Computed values

BiTeSeCl4 (space group P-1, no. 2) by rev-vdW-DF2 → energy of mixing from BiTe2Cl4 and BiSe2Cl4 in the P-1 structure -19.24 meV/atom